Q: What does PET-MAD-S 1.6 (machine-learned potential) give for Ga3As2N in Cmc2_1?
A: The bulk modulus B_0 is 91 GPa.

Task: estimate the DFT-r2SCAN result for ZrTiCu in P4/nmm.
Answer: bulk modulus B_0 117 GPa

Task: estimate the optPBE-vdW result for SiTeI in C2/m.
Answer: bulk modulus B_0 14 GPa

Q: What does PET-OMAD-S (machine-learned potential) give for CsRbNb2N4 in F-43m?
A: The bulk modulus B_0 is 98 GPa.

Task: estimate the DFT-r2SCAN result for PdPtSi2 in Pmn2_1.
Answer: bulk modulus B_0 177 GPa

Task: estimate the SevenNet-0 (machine-learned potential) result for Ta in Im-3m.
Answer: bulk modulus B_0 198 GPa
Experiment gives Ta (Im-3m) a bulk modulus of 200 GPa (298 K, isothermal).

Task: estimate the EAM (force field) result for TaCo5 in Cmmm.
Answer: bulk modulus B_0 197 GPa

Task: estimate the PET-OMAD-S+D3(BJ) (machine-learned potential) result for InGa2B2P5 in R3m.
Answer: bulk modulus B_0 97 GPa